First-principles data

[r2SCAN on HSE06 geometries] monoclinic HfO₂, Ti_Hf–Lu_Hf, charge 0, spin 1/2, about C1 symmetry, nucleus: Lu with 7 O at 2.14 to 2.33 Å, part of the defect, 3.91 Å from the atom with the most spin (remark: the isotropic part lacks core polarization): Fermi contact hyperfine coupling of ¹⁷⁵Lu = -3.12 MHz, anisotropic ¹⁷⁵Lu hyperfine constant b (A∥ = a + 2b) = 0.05 MHz